DFT results

Task: estimate the HSE06 hybrid DFT result for the titanium-lutetium pair (Ti_Hf–Lu_Hf) in monoclinic HfO2 (charge 0, spin 1/2, about C1 symmetry, nucleus: Lu with 7 O at 2.14 to 2.33 Å, part of the defect, 3.91 Å from the atom with the most spin).
Answer: Voronoi spin population of the atom 0.000 electrons